Relaxed structures from a DFT study of the reaction Si3H8* → SiH3SiH2* + SiH3* on Ni/Si-terminated NiSi(111) precovered with 1.3 iPr-amd per nm²

They can include metastable forms and reference structures, such as a clean host or a free molecule. Learned potentials proposed many of the starting structures, and made any amorphous part.

A slab (C16H34N4Ni56Si64), relaxed in rev-vdW-DF2 with the first 68 atoms held:
174
Lattice="12.7812 0 0 -2.3901 12.0786 0 0 0 27.5" pbc="T T F"
Si 12.391 1.375 6
Si 5.402 4.395 6
Si 11.195 7.415 6
Si 4.207 10.434 6
Ni 7.761 0.351 6.214
Ni 0.773 3.371 6.214
Ni 6.566 6.391 6.214
Ni -0.422 9.41 6.214
Si 2.795 2.331 6.349
Si 8.588 5.351 6.349
Si 1.6 8.37 6.349
Si 7.393 11.39 6.349
Si 8.068 2.721 6.425
Si 1.08 5.741 6.425
Si 6.873 8.76 6.425
Si -0.115 11.78 6.425
Ni 10.09 1.681 6.56
Ni 3.102 4.701 6.56
Ni 8.895 7.721 6.56
Ni 1.907 10.74 6.56
Si 5.46 0.657 6.774
Si 11.253 3.677 6.774
Si 4.265 6.697 6.774
Si 10.058 9.716 6.774
Ni 4.741 2.824 7.511
Ni 10.534 5.844 7.511
Ni 3.546 8.863 7.511
Ni 9.339 11.883 7.511
Ni 1.213 1.257 7.78
Ni 7.007 4.277 7.78
Ni 0.018 7.296 7.78
Ni 5.811 10.316 7.78
Si 7.483 0.404 8.517
Si 0.494 3.424 8.517
Si 6.288 6.443 8.517
Si -0.701 9.463 8.517
Ni 8.646 2.4 8.731
Ni 1.658 5.42 8.731
Ni 7.451 8.439 8.731
Ni 0.463 11.459 8.731
Si 10.668 1.36 8.866
Si 3.16 1.75 8.942
Si 3.68 4.379 8.866
Si 8.953 4.77 8.942
Si 9.473 7.399 8.866
Si 1.965 7.789 8.942
Si 2.485 10.419 8.866
Si 7.758 10.809 8.942
Ni 5.182 0.71 9.077
Ni 10.975 3.73 9.077
Ni 3.987 6.749 9.077
Ni 9.78 9.769 9.077
Si 6.345 2.706 9.291
Si -0.643 5.725 9.291
Si 5.15 8.745 9.291
Si -1.838 11.765 9.291
Ni -0.167 1.853 10.028
Ni 5.627 4.873 10.028
Ni -1.362 7.892 10.028
Ni 4.432 10.912 10.028
Ni 9.087 0.286 10.296
Ni 2.099 3.305 10.296
Ni 7.892 6.325 10.296
Ni 0.903 9.345 10.296
Si 8.368 2.453 11.033
Si 1.38 5.472 11.033
Si 7.173 8.492 11.033
Si 0.185 11.512 11.033
Ni 3.73 1.423 11.235
Ni 8.33 10.485 11.215
Ni 9.512 4.465 11.258
Ni 2.539 7.493 11.288
Si 5.743 0.361 11.418
Si 11.52 3.381 11.413
Si 4.53 6.397 11.422
Si 10.379 9.453 11.413
Si 2.872 9.832 11.409
Si 11.01 0.78 11.511
Ni 6.045 2.712 11.539
Si 4.036 3.789 11.459
Si 9.823 6.834 11.476
Ni -0.952 5.766 11.579
Ni 4.903 8.755 11.566
Ni -2.122 11.808 11.589
Si 1.44 1.723 11.791
Si 7.235 4.72 11.756
Si 0.242 7.755 11.776
Si 6.041 10.812 11.773
Ni 0.677 3.911 12.525
Ni 7.636 0.922 12.611
Ni 6.436 6.915 12.618
Ni -0.459 9.955 12.631
Ni 8.718 8.415 12.819
Ni 1.777 11.351 12.81
Ni 9.938 2.376 12.88
Ni 2.952 5.304 12.874
Si 3.421 1.296 13.631
Ni 3.443 9.321 13.571
Si 7.959 10.474 13.587
Ni 11.491 0.482 13.739
Ni 4.526 3.414 13.683
Si 9.196 4.455 13.664
Ni 10.264 6.542 13.735
Si 2.164 7.33 13.665
Si 6.538 2.461 13.849
Ni 6.882 4.674 13.926
Si -0.556 5.407 13.941
Si 10.686 8.887 13.941
Ni 5.611 10.8 13.948
Ni 1.041 1.591 13.99
Si 11.902 2.859 14.033
Ni -0.138 7.683 13.969
Si 5.61 8.564 13.97
Si -1.755 11.413 13.968
Si 2.288 3.463 14.148
Si 4.873 5.727 14.077
Si 1.289 9.629 14.243
Si 9.281 0.579 14.276
Si 8.04 6.734 14.293
Si 3.491 11.52 14.262
N 5.017 6.491 15.67
C 5.926 7.664 15.729
N 7.364 7.291 15.828
H 6.714 1.147 15.957
H -0.092 8.524 15.98
N 1.307 10.015 16.057
N 3.005 11.668 16.068
H 2.557 5.4 16.203
H 9.547 9.133 16.285
H 3.703 4.046 16.386
H 9.999 6.627 16.497
H 4.4 8.894 16.606
H 4.528 2.028 16.747
H 6.014 9.608 16.673
H 7.968 9.811 16.703
C 2.09 10.912 16.697
C 6.19 0.639 16.788
C 3.368 4.996 16.827
H 1.995 7.53 16.756
C 5.463 8.668 16.785
C 0.45 9.04 16.809
C 4.525 5.977 16.964
C 8.138 7.642 17.034
C 8.715 9.063 17.002
H 5.617 11.576 17.062
H 6.207 4.625 17.159
H -1.156 10.468 17.159
H 8.824 5.594 17.348
C 9.239 6.612 17.297
C 5.34 1.734 17.428
H 4.133 6.838 17.534
C 1.262 7.928 17.473
H 5.98 2.612 17.581
C 7.326 0.108 17.668
C -0.668 9.624 17.67
H 2.956 4.777 17.825
C 5.655 5.341 17.786
H 0.586 7.106 17.753
H 5.577 8.323 17.826
H -1.422 8.838 17.81
H 7.448 7.593 17.891
H 7.901 0.97 18.041
H 9.096 9.343 17.998
H 6.372 6.083 18.155
C 1.901 11.078 18.183
H 9.744 6.835 18.25
H 4.909 1.468 18.401
H 1.802 8.243 18.378
H 1.029 11.721 18.372
H 4.614 11.595 18.536
H 5.24 4.812 18.659
H -0.347 9.949 18.667
H 1.72 10.117 18.667
H 2.767 11.532 18.656
